Simulation summary

Y₂Se₃ [Pnma] by r2SCAN+rVV10 → energy of formation -2.2 eV/atom
CrSb₂O₆ [C2/c] by r2SCAN+U → energy of formation -1.9 eV/atom
Na₃Fe₄O₈ [P-1] by r2SCAN+U+rVV10 → energy of formation -1.7 eV/atom
PbMn₂O₆ [P-31m] by r2SCAN+rVV10 → energy of formation -1.8 eV/atom
MgRu4Os2Al2Si7 [P-1] by r²SCAN → energy of formation -0.6 eV/atom
CuMgZnAlSe₄ [I-4] by r²SCAN → energy of formation -0.9 eV/atom
Nb₅Se₈ [C2/m] by r2SCAN+rVV10 → energy of formation -1.0 eV/atom
Zr₄O₄Se₃S [R3] by r²SCAN → energy of formation -2.7 eV/atom
ZnIn30MoO32 [P4mm] by r²SCAN → energy of formation -1.5 eV/atom
CuAlTe₂ [Pca2₁] by r2SCAN+rVV10 → energy of formation -0.3 eV/atom
Lu₁₂Zr₁₀O₃₄(BO₄)(PO₄) [Cm] by r²SCAN → energy of formation -3.6 eV/atom
La₅YIr₃ [Cm] by r²SCAN → energy of formation -0.7 eV/atom
KCo2Ge2 [I4/mmm] by r²SCAN → energy of formation 0.0 eV/atom
K₄CuCl₅ [P2₁/m] by r²SCAN → energy of formation -1.9 eV/atom
NaB₃CN₂ [Cmcm] by HSE → energy of formation -0.8 eV/atom
Zr₆AlN [R-3] by r²SCAN → energy of formation -0.6 eV/atom
ScIrAl₂ [Fm-3m] by r2SCAN+rVV10 → energy of formation -0.8 eV/atom
Zr₃NbC₄ [R-3m] by r²SCAN → energy of formation -0.9 eV/atom
Ba₁₀(O₂)(PO₄)₆ [P-1] by PBE0 → energy of formation -3.0 eV/atom
ScTiTaOs4Al [P4/mmm] by r²SCAN → energy of formation -0.6 eV/atom
Ba₃Sr₉Bi₄I₁₂ [Pm-3n] by r2SCAN+rVV10 → energy of formation -1.7 eV/atom
CaMgNiH₄ [P2₁3] by r²SCAN → energy of formation -0.5 eV/atom
LiY₇SnSi₇ [Pmmn] by r²SCAN → energy of formation -0.8 eV/atom
Th₆N₅F [C2/m] by GGA-PBEsol → energy of formation -1.8 eV/atom
InHf2S4 [P2/m] by r2SCAN+rVV10 → energy of formation -1.5 eV/atom
RhInSb [F-43m] by r²SCAN → energy of formation -0.4 eV/atom
Cu₃S₄ [Fd-3m] by r²SCAN → energy of formation -0.1 eV/atom
AlHfTaN4 [P4122] by r²SCAN → energy of formation -1.5 eV/atom
GeIr₂O₆ [Pmma] by HSE → energy of formation -1.1 eV/atom
Ti4Ag2Au3C3 [P63/mmc] by GGA-PBEsol → energy of formation -0.6 eV/atom
Rb₄MgF₆ [R-3c] by r2SCAN+rVV10 → energy of formation -3.2 eV/atom
Cs₄NbAsS₃ [P1] by HSE06+D3 → energy of formation -1.2 eV/atom